Q: What does PBE give for Zr3WGe3Si5 (P2, #3) (shear strain of +6.75% between the [010] and [100] directions)?
A: The DOS near E_F (about ±0.4 eV) is 0.292 states/eV per atom, the E_strained − E_unstrained is 22.35 meV/atom and the shearing stress (τ) is 6.550 GPa.

Task: estimate the optB88-vdW result for TiNb3Al2C2 (P-3m1) (-1% biaxial strain in the (0001) plane).
Answer: DOS near E_F (about ±0.4 eV) 0.364 states/eV per atom